Hf0.5Zr0.5O2(100) thin-film capacitor (tetragonal P42/nmc polymorph) with Ta-terminated TaN(111) electrodes at zero bias (short circuit), 8 cation planes thick, ordered alloy, clamped to the polar phase's lattice, pseudocubic indices, fourfold axis in the plane along the polar phase's long axis, rock-salt TaN strained to fit the film, abrupt single-domain model, at the narrower of its two interfaces / r2SCAN+rVV10 (remark: not checked against measurements; some inner layers became distorted; an electrode reconstructed; the film reconstructed here) / density of atomic contacts across the interface between film-side Hf and electrode-side Ta 12.6 per nm² / closest Hf(film)···Ta(electrode) contact 2.98 angstrom / mean contact distance between the film's hafnium and the electrode's tantalum atoms 3.31 angstrom